First-principles data

CdGeFe$_4$O$_8$ (F$\bar{4}$3m) was studied in SCAN (remark: doubtful: it includes the strain energy of another functional's geometry), where its E$_f$ equals -1.54 eV atom⁻¹.